Computed values

Crystal, Symmetry, System, Functional, Density of electronic states g(E) within roughly 0.2 eV on either side of the Fermi level [states/eV per atom]
cubic VSrO3, No. 221, -, DFT-r2SCAN, 0.330
orthorhombic Zr2S3Se, No. 42, at p = 12 GPa, HSE06+D3(BJ), 0.209